Calculated properties

- RbAsCl3F [P1], -1.5% biaxial strain in the (001) plane: r2SCAN0 calculated band gap 5.6 eV
- MgCdTe₂ [P4̄m2], (001)-plane biaxial strain: +2.4%, cell clamped out of plane: DFT-HSE06 calculated band gap 2.1 eV
- La₃LuS₄TeSe [P1]: SG4 calculated band gap 1.9 eV
- Mg₂STe [I4̄2d], under an applied pressure of 2 GPa: evGW0@r2SCAN calculated band gap 4.2 eV